DFT results

According to r2SCAN+rVV10, MnICl [Pmmn, No. 59] has an exfoliation energy of 12.4 meV/Å².

At the vdW-DF-cx level, LaGeI [R3̄m, No. 166] shows an exfoliation energy of 14.2 meV/Å².

At the r2SCAN+rVV10 level, Te₂I [P4/nmm, No. 129] shows an exfoliation energy of 17.0 meV/Å².

According to r2SCAN+D4, 2H-WS₂ [P6₃/mmc, No. 194] has an exfoliation energy of 20.5 meV/Å² and an exfoliation energy without the dispersion term of 3.6 meV/Å².